First-principles data

BeZnSnGeP4 in I-4, (100) surface, 10.8 Å film
functional: PBEsol
average nearest-neighbor distance: 2.251 Å
separation of the film's two opposite outermost atomic planes: 10.11 Å
minimum nearest-neighbour distance: 2.107 Å

HfCu in Pm-3m, (110) surface, film 9.0 angstroms in thickness
functional: PBEsol
average nearest-neighbor distance: 2.637 Å
separation of the film's two opposite outermost atomic planes: 6.796 Å
minimum nearest-neighbour distance: 2.625 Å

IrCoAl2, (110)-cut slab, about 8 Å thick, with nickel in place of the outermost aluminum
functional: PBEsol
average nearest-neighbor distance: 2.436 Å
distance between the outermost atomic planes: 6.130 Å
substituent–host NN distance in the slab: 2.421 Å

rock-salt barium sulfide, (110) surface, film 13.7 angstroms in thickness
functional: PBE
average nearest-neighbor distance: 3.094 Å
separation of the film's two opposite outermost atomic planes: 11.14 Å
minimum nearest-neighbour distance: 3.055 Å